Simulation summary

Task: estimate the RPBE on rescaled r2SCAN geometries result for a single H atom inserted into amorphous Ti60Ni40 (in one cell, at the highest saddle of the easiest endless path, with nearby atoms Ni 1.63, Ni 1.65, Ti 1.93, Ti 2.22, Ti 2.32 Å away, without zero-point energy) (remark: the same calculation in r2SCAN missed its lab check on diffusion barriers; for H in metallic glasses such barriers are mostly above the measured ones; a learned potential made the glass).
Answer: overall activation barrier per atom for permeation from H2 in the gas phase 0.11 eV and diffusion activation energy 0.72 eV

Q: What does r2SCAN give for substitutional Mg solute on the Ti site at the (0001) deformation fault (I2) in Ti [#194] (remark: this method probably overstates the magnetism)?
A: The nearest-neighbor distance of Mg on the site nearest the fault plane is 2.963 Å, the distance between Mg and its closest neighboring atom, far from the fault is 2.916 Å and the defect relaxation volume away from the fault, in the bulk-like region is 2.7 Å³.

Q: What does a collision-limit estimate on PBE0-D3(BJ) give for the gas-phase reaction SnMe2(NH2)2 → SnMe(NH2)2 + Me (remark: not checked against measurements)?
A: The upper-limit estimate of log10(k∞ / s⁻¹) at T = 200 °C is -10.8, the upper-limit estimate of log10(k∞ / s⁻¹) at T = 300 °C is -5.6 and the upper-limit estimate of log10(k∞ / s⁻¹) at T = 400 °C is -2.0.

Q: What does B2GP-PLYP-D3(BJ)//ωB97X-D3(BJ) give for Rh⁻ formation from gaseous Rh(C2H4) by electron attachment with loss of neutral C2H4 (remark: not checked against measurements; an atom's spin-orbit lowering may be too small)?
A: The minimum energy thermochemically required for the reaction at 0 K is 0.90 eV.

Q: What does PBEsol give for TlS [R-3m] (r2SCAN structure) (remark: without dispersion, so weakly bound layers or chains may lie too far apart; it has a gap, or nearly one, in some functional, so may be no metal)?
A: The G/A (ballistic) across (0001) is 0.0826 ×10¹⁵ S/m², the G/A (ballistic) across (10-10) is 0.0410 ×10¹⁵ S/m², the G/A (ballistic) across (11-20) is 0.0403 ×10¹⁵ S/m² and the G/A (ballistic) across (10-11) is 0.0416 ×10¹⁵ S/m².

Q: What does LDA on rescaled PBEsol geometries give for the loosely packed step along the [11-2] direction on the (111) facet of Rh [#225] (one atomic layer in height, derived from (243) without reconstruction, steps separated by terraces of width 8.0 Å) (remark: the same calculation in r2SCAN+rVV10 missed its lab check)?
A: The E_step per period along the step is 1143 meV and the ledge energy per unit length is 248.5 meV/Å.

Q: What does transition-state theory on r2SCAN+rVV10 give for one H2 molecule in hydrogenated amorphous silicon, with 10% H (modelled as H12Si108) (at one cell's bottleneck, centred 2.23 Å from the nearest atom of the undisturbed glass, closest contact H to Si 2.25 Å) (remark: not checked against measurements; a learned potential made the glass; for the intact gas, which may also react with the glass; the gas only turns or shifts at the saddle; the barrier is only a lower bound for its path; uncertain by an order of magnitude or more; a real film may be far more permeable)?
A: The log₁₀[P/(mol m⁻¹ s⁻¹ Pa⁻¹)] (that cell, dilute gas, 25 °C) is -37.6, the log₁₀[P/(mol m⁻¹ s⁻¹ Pa⁻¹)] (that cell, dilute gas, 200 °C) is -28.4 and the log₁₀[P/(mol m⁻¹ s⁻¹ Pa⁻¹)] (that cell, dilute gas, 400 °C) is -23.7.

Q: What does LAK on r2SCAN geometries give for an O atom (bonded to 2 In and 1 Zn; 3.39 Å from the defect) at an O vacancy (charge 0; the missing O was bonded to 1 In and 3 Zn; nearest metals In at 1.4 Å, Zn at 1.7 Å, Zn at 2.1 Å, Zn at 2.4 Å and Ga at 3.7 Å) in a-InGaZnO4 obtained at a quenching rate of 270 K ps⁻¹ (remark: such values missed their lab check; a learned potential made the glass)?
A: The oxygen-17 quadrupolar coupling C_Q is 3.99 MHz.

Q: What does transition-state theory on ωB97M-V//r2SCAN+rVV10 give for the reaction [C6H6N]* + HfI4 → I* + [C6H6N]HfI3 at a full inhibitor layer of aniline (bound by aniline + OH* → C6H6N* + H2O; 4.2 per nm²), less one molecule per cell, on amorphous HfO2 with 6.7 OH/nm² (1.19 nm² slab cell, gas phase at 10 Pa) (remark: not checked against measurements; from a constrained structure, not a true saddle; in the adsorbed product the ligand only bridges to the surface; one patch of a glass that a learned potential made; the constraint may raise the top; with estimated vibrations)?
A: The base-10 logarithm of the per-site net rate in s⁻¹ at 150 °C, assuming no competing reactions is 1.6, the base-10 logarithm of the per-site net rate in s⁻¹ at 250 °C, assuming no competing reactions is 0.9 and the base-10 logarithm of the per-site net rate in s⁻¹ at 350 °C, assuming no competing reactions is 0.5.

Task: estimate the transition-state theory on r2SCAN+rVV10 result for RuO4 adsorbed on a full inhibitor layer of ethanol (bound by EtOH → C2H5O* + ½ H2; 4.7 per nm²) on bare Cu(111) (1.48 nm² cell, gas at 10 Pa) (remark: not checked against measurements; the inhibitors move aside, over an unknown barrier; with estimated vibrations).
Answer: log10 θeq of the intact molecule at 250 °C, neglecting reactions 0.0

Task: estimate the rev-vdW-DF2//r2SCAN+rVV10 result for the reaction O-H* + SiCl4 → O-SiCl3* + HCl on SiOCH, modeled as methylated amorphous SiO2 with 2.8 Si-CH3 and 1.4 OH per nm² (simulation cell cross-section 1.45 nm²) (remark: r2SCAN+rVV10 missed its lab check on barriers; one patch of a glass that a learned potential made; the slab may have a lower form).
Answer: Ea from the adsorbed state 1.01 eV and ETS − E(separated reactants) 0.58 eV

Task: estimate the HISS result for F on O's site in amorphous In-Zn oxide (In:Zn = 1:3) (at an O site originally bonded to Zn at 1.93 Å, Zn at 1.96 Å, In at 2.17 Å, Zn at 2.19 Å) (remark: a learned potential made the glass; not checked against measurements; one site in one model).
Answer: E_CBM - E(+1/−1) -0.68 eV

Q: What does r2SCAN give for RuSb [#62] (remark: not checked against measurements)?
A: The G/A (ballistic) across (001) is 0.554 ×10¹⁵ S/m², the G/A (ballistic) across (100) is 0.536 ×10¹⁵ S/m², the G/A (ballistic) across (010) is 0.692 ×10¹⁵ S/m², the G/A (ballistic) across (110) is 0.680 ×10¹⁵ S/m², the G/A (ballistic) across (101) is 0.515 ×10¹⁵ S/m² and the G/A (ballistic) across (011) is 0.700 ×10¹⁵ S/m².

Task: estimate the PBEsol (partly with r2SCAN force constants) + T-matrix and Boltzmann transport result for gold incorporated on the carbon sublattice (Au_C) in β-SiC (q = +3, without phonon-carrier scattering) (remark: the same calculation in r2SCAN missed its lab check on dopants that give free carriers; the defect's scattering is probably a little low; from a small supercell, whose images affect the defect strongly).
Answer: critical defect concentration for a 10% drop in κL at room temperature 2.9e+18 cm^-3 and critical defect concentration for a 50% drop in κL at room temperature 3.9e+19 cm^-3

Task: estimate the r2SCAN on r2SCAN+rVV10 geometries result for one Cl2 molecule in F-doped silicon oxide (SiOF) with 7 at.% F (amorphous Si36F8O68 model) (at the migration bottleneck of one model cell, inside a ring containing 11 Si and 11 O, centre 1.98 Å from the nearest atom of the guest-free glass, minimum guest–host distance 2.76 Å (Cl–F)) (remark: not checked against measurements; the glass is a bond-switching model).
Answer: permeation barrier (highest point on the lowest-barrier path through the glass, relative to the free gas) 1.56 eV and Ea for diffusion (highest transition state on the easiest route through the glass vs. the most stable site) 1.58 eV

Q: What does r2SCAN+rVV10 give for polar o-HfO2 with 3.12% of the cations replaced by Ca and 1.56% of the O sites left vacant as compensation (epitaxially strained to the (111) plane of the polar phase at 0% biaxial strain, in its own lowest-energy orientation, single Hf31CaO63 SQS)?
A: The Ca effective coordination number is 5.9, the d_mean(Ca), bond length is 2.293 Å, the Hf effective coordination number is 6.7, the d_mean(Hf), bond length is 2.128 Å, the O effective coordination number is 3.4 and the d_mean(O), bond length is 2.130 Å.